interstitial H in amorphous InGaZnO4 of low density (4.75 g/cm³), mean over sites, Fermi level at the conduction band minimum, against ½H2 / DD-PBE0 (remark: a learned potential made the glass; not checked against measurements) / defect formation energy E^f[X^q] for q = +1: 0.11 eV / DFE in charge state -1 (hydride only in charge state -1): 0.07 eV
V_N defect in the interface region of SiO2 on GaN(1-100), 1.8 Å into the GaN from interface 2, at a site bonded to 4 Ga, Fermi level at the VBM of GaN, against N2 molecules / HSE06 (remark: one site in one model; the defect moves or rebonds away from this site; a charge may be bound only by the small cell; not checked against measurements) / E^f (q = +2): -1.11 eV
CH3CH adsorbed on Co/Si-terminated CoSi2(110) / r2SCAN+rVV10//rev-vdW-DF2 (remark: the same calculation in rev-vdW-DF2 missed its lab check) / formation energy relative to CH4(g) and H2(g): 1.03 eV
interstitial H near the interface of amorphous SiO2 on amorphous InGaZnO4 (model 2), 0.9 Å into the amorphous SiO2 from interface 2, bonded to 1 O at charge +1, bonded to 1 Zn at charge -1, Fermi level at the VBM of amorphous InGaZnO4, against H2 molecules / HSE06 (remark: one site in one model; its depth differs with its charge; not checked against measurements) / E^f (q = +1): -3.02 eV
interstitial N2 molecule in amorphous In-Ga-Zn oxide (In:Ga:Zn = 2:1:1), EF = E_CBM, with respect to N2(g), site bordering a void, geometry at charge 0: N2 molecule, both N atoms without metal bonds / r2SCAN (remark: a learned potential made the glass; not checked against measurements; without dispersion; one site in one model) / defect formation energy E^f[X^q] for q = 0: 1.15 eV
CH adsorbed on C49 TiSi2(021) with Si termination (a < c < b setting) / r2SCAN+rVV10//rev-vdW-DF2 (remark: the same calculation in rev-vdW-DF2 missed its lab check) / formation energy relative to CH4(g) and H2(g): 0.67 eV
Si(CH3)(OC(CH3)(CHC(CH3)(O))) adsorbate on the (111) surface of nickel / RPBE//rev-vdW-DF2 (remark: the same calculation in rev-vdW-DF2 missed its lab check) / formation energy w.r.t. CH4(g) + SiH4(g) + H2O(g) + H2(g): 6.10 eV
NH2 adsorbed on Mo(321) precovered with 9.0 C per nm², 1.11 nm² cell / optB88-vdW//rev-vdW-DF2 (remark: the same calculation in rev-vdW-DF2 missed its lab check on clean surfaces; the surface itself rearranges; the layer rearranges into a higher form than its reference, and a lower one may exist; the search may have missed a lower arrangement of the layer; may include a further rebuilding of the surface) / formation energy relative to NH3(g) and H2(g): -1.34 eV / weakening of adsorption relative to the clean surface (positive if weaker): 0.41 eV